At the LAK on r2SCAN geometries level, Fd-3m Ge with [Ti_Ge] = 1.4×10²¹ cm⁻³ (3.12% of lattice sites) (regularly spaced neutral dopants, constrained to the pristine r2SCAN cell, no SO coupling, CBM assigned to the L point) (remark: not checked against measurements) shows a mean energy of the Ti d level in the conduction band relative to the VBM of 1.25 eV, an offset from the valence band maximum to the low-energy edge of the titanium d resonance in the conduction band of 0.78 eV, an E<sub>top</sub> − E<sub>VBM</sub> for the Ti d level in the conduction band of 1.76 eV, a proportion of states occupied in the conduction-band Ti d level of 0.0 % and a Ti-projected weight of the Ti d resonance in the conduction band of 64 %.